{"formula": "Ag6N2O6SeS", "sg": "R3", "xc": "AM05", "mixing energy relative to Ag3NO3Se and Ag3NO3S in the R3c structure [meV per atom]": 1.861}